BN (F-43m), Si on B's site, charge 0, spin 1/2, about C3v symmetry, nucleus: B with 4 N at 1.54 to 1.57 Å, 2.61 Å from the atom with the most spin, mean of 6 alike by DFT-HSE06 (remark: this charge is never the stable one; the cell is far too small for this state; in a test radical the isotropic part was over 25% off the all-electron value) => principal ¹¹B hyperfine value (smallest in size) -0.65 MHz, principal ¹¹B hyperfine value (middle in size) -0.83 MHz, principal ¹¹B hyperfine value (largest in size) 1.06 MHz, core-polarization part of the isotropic ¹¹B hyperfine coupling -0.72 MHz
Fe adatom at a close-packed Cu(100) step by DFT-PBEsol => energy at the step's foot relative to the terrace -0.531 eV
(101) surface of α-cristobalite SiO2 with 4.9 Q³ silanols/nm², band of the Si-O stretch of OH bonded to Si (mixed with the motion of the slab's own bonds; bend of OH bonded to Si; the higher in wavenumber of 2 such; 2 modes per cell) at the reacting site before the step O-MoCl4* + BEt3 → O-MoEtCl3* + BEt2Cl (earlier: MoCl5 binds at O-H and loses Cl as HCl), 1.6 nm² per periodic cell by rev-vdW-DF2 => mean length of the stretching bonds 1.637 Å
monoclinic ZrO2 (P21/c), Cl on O's site next to N on O's site, charge +1, spin 1/2, on the O site with 3 Zr at a mean 2.09 Å and the O site with 3 Zr at a mean 2.09 Å, about C1 symmetry, nucleus: O with 3 Zr at 2.10 to 2.13 Å, 2.72 Å from the atom with the most spin by DFT-HSE06 (remark: this charge is never the stable one) => principal ¹⁷O hyperfine value (smallest in size) -11.5 MHz, principal ¹⁷O hyperfine value (middle in size) -11.8 MHz, principal ¹⁷O hyperfine value (largest in size) -30.3 MHz, core-polarization part of the isotropic ¹⁷O hyperfine coupling 5.01 MHz
gas-phase dissociation SiCl3(hmds) → SiCl2(hmds) + Cl, hmds: bis(trimethylsilyl)amido by r²SCAN-D4//ωB97X-D3(BJ) (remark: not checked against measurements) => bond dissociation energy at 0 K 4.49 eV
the gas-phase ligand exchange MoO(CH3)2Cl2 + Al(CH3)3 → MoO(CH3)3Cl + Al(CH3)2Cl by PW6B95-D3(BJ)//ωB97X-D3(BJ) (ωB97X-V for some structures) (remark: not checked against measurements) => activation enthalpy at 298 K (from separated reactants, singlet path) -34.5 kJ/mol
Si3H8* → SiH3SiH2SiH2* + H* on tetragonal MoSi2(112), Si-terminated, 4.0 N(CH3)2 nm⁻² precoverage, slab cell with a surface area of 1.24 nm² by RPBE//rev-vdW-DF2 (remark: the reactant is unbound in this method, so this means little) => activation barrier from the adsorbed reactant 1.47 eV
alpha-Al2O3 (R-3c), Pt on Al's site, charge 0, spin 1/2, about C1 symmetry, nucleus: O with 3 Al at 1.81 to 1.96 Å and 1 Pt at 2.19 Å, 2.19 Å from the atom with the most spin by DFT-HSE06 => principal ¹⁷O hyperfine value (smallest in size) -69.6 MHz, principal ¹⁷O hyperfine value (middle in size) -69.8 MHz, principal ¹⁷O hyperfine value (largest in size) -150 MHz, core-polarization part of the isotropic ¹⁷O hyperfine coupling 21.5 MHz
product complex of the gas-phase silylation Co(acac)2 + Si2H6 → Co(SiH3)(acac) + SiH3OC(CH3)(CHC(CH3)(O)), quartet; acac: acetylacetonate by ωB97X-D3(BJ) => entropy at 298 K and 1 bar relative to the separated reactants -151.4 J/(mol K), total Hirshfeld charge on the first reactant's atoms 0.16 e, net spin population on the first reactant's atoms 2.90
gas-phase ion-pair formation e⁻ + SiF3(hmds) → SiF2(hmds)⁺ (rearranged) + F⁻ + e⁻, hmds: bis(trimethylsilyl)amido by B2GP-PLYP-D3(BJ)//ωB97X-D3(BJ) (remark: not checked against measurements) => thermochemical threshold energy at 0 K 8.98 eV
zinc blende SiGe, substitutional Cr impurity at the Si site (Cr_Si), an ordered alloy, charge 0, spin 1, about Td symmetry, nucleus: Cr with 4 Ge at 2.48 Å, part of the defect and with the most spin by DFT-HSE06 (remark: transition-metal guests' couplings missed their lab check; may be spin-contaminated; the orbital term is left out, and may be large) => principal ⁵³Cr hyperfine value (smallest in size) 13.3 MHz, principal ⁵³Cr hyperfine value (middle in size) 13.3 MHz, principal ⁵³Cr hyperfine value (largest in size) 13.3 MHz, core-polarization part of the isotropic ⁵³Cr hyperfine coupling 98.5 MHz
tetragonal GeO2, substitutional As impurity at the Ge site neighboring an O monovacancy (As_Ge–V_O), charge 0, spin 1/2, about Cs symmetry, nucleus: O with 3 Ge at 1.85 to 1.94 Å, 1.94 Å from the atom with the most spin by PBEsol on HSE06 geometries (remark: this charge is never the stable one) => isotropic ¹⁷O hyperfine coupling a -70.0 MHz, axial ¹⁷O hyperfine coupling b (A∥ = a + 2b) -8.86 MHz, quadrupole coupling eQVzz/h of ¹⁷O 7.62 MHz, net spin on the atom (in its Voronoi cell) 0.062 electrons